Computed values

Q: What does AM05 give for KRb3Sr4Bi4 (space group I4mm) (+3.6% biaxial strain in the (001) plane)?
A: The calculated energy band gap is 0.51 eV.

Task: estimate the LDA result for GePb$_5$C$_2$ (space group Pmm2).
Answer: calculated energy band gap 0.00 eV

Q: What does HSE03 give for YScN2 (space group R3m)?
A: The calculated energy band gap is 0.73 eV.

Q: What does LDA give for the Zr-Ag-Au-Al compound Zr$_3$Ag$_2$AuAl$_3$ (space group P$\bar{6}$2m) (with the lattice vectors of Zr$_3$Rh$_2$AuAl$_3$)?
A: The calculated energy band gap is 0.00 eV.

Task: estimate the HSE06 result for the Ba-Au-Sn compound BaAu$_2$Sn$_2$ (space group I4/mmm).
Answer: calculated energy band gap 0.00 eV

Task: estimate the HSE06 result for ScGaAl2N4 (space group Pmm2).
Answer: calculated energy band gap 3.80 eV

Task: estimate the HISS result for InGaAlBAs$_4$ (space group I$\bar{4}$).
Answer: calculated energy band gap 1.88 eV

Q: What does HSE06 give for the indium gallium phosphide In$_4$Ga$_3$P$_7$ (space group R3m) (with the lattice vectors of In$_4$Ga$_3$As$_7$)?
A: The calculated energy band gap is 0.87 eV.